Computed values

According to r2SCAN, the Na interstitial in alpha-aluminum fluoride (remark: this charge state isn't settled) has a minimum Na–F interatomic distance in charge state 0 of 2.14 Å.